DFT-PBEsol run on Ta2O5 [Pbam] (remark: doubtful) finished: directionally averaged hole effective mass (harmonic mean) = 4.907 mₑ
r2SCAN+rVV10 run on Ge1 Hg1 Te1 [P3m1, no. 156] finished: lattice constant a = 4.135 Å, volumetric mass density = 8.204 g/cm³, average nearest-neighbor distance = 2.865 Å
DFT (r2SCAN) run on Ca6Mg2CN [P4/mmm], at 0.5 GPa finished: density of states within about 0.2 eV of the Fermi energy = 0.827 states/eV per atom
hybrid DFT (HSE06) run on Ru3 Ta1 [Pm-3m, no. 221] finished: volume per atom = 14.3 Å^3/atom
DFT-PBEsol run on CaCoAgSi2 [I-4m2] (remark: without LO-TO splitting) finished: maximum zone-center phonon frequency (no LO-TO splitting) = 385 cm⁻¹
vdW-DF run on In1 Sc1 Se2 [R3m, no. 160] (remark: doubtful: it includes the strain energy of another functional's geometry) finished: formation energy per atom = -1.30 eV per atom
HSE06+D3(BJ) run on 1T-NbS2, at p = 0.5 GPa finished: volume per atom = 17.6 Å^3/atom
DFT (r2SCAN) run on Cd2 In1 Li1 Se4 [I-42m, no. 121], biaxial ε∥ = +3%, (001) plane finished: directionally averaged hole effective mass (harmonic mean) = 0.408 mₑ, energy relative to the unstrained structure = 5.352 meV/atom, average in-plane stress (tensile positive) = 1.019 GPa
EAM (force field) run on Ag3 Co5 [Pmm2, no. 25] finished: volume per atom = 13.6 Å^3/atom
DFT-PBEsol run on MgTiS3 [C2/c] finished: volume per atom = 21.2 Å^3/atom
SevenNet-l3i5 (machine-learned potential) run on Ir1 Pt1 Zn6 [P4/mmm, no. 123] finished: single-crystal elastic constant C44 = 33.80 GPa, Hill-averaged Poisson ratio = 0.412, longitudinal sound velocity vl (polycrystalline) = 3.954 km/s, isotropic aggregate VS = 1.530 km/s, Debye temperature ΘD from the average sound velocity = 212.6 K
DFT (r2SCAN) run on Nb1 Pd10 V1 [C2/m, no. 12] finished: net magnetization = 0.16 μB per atom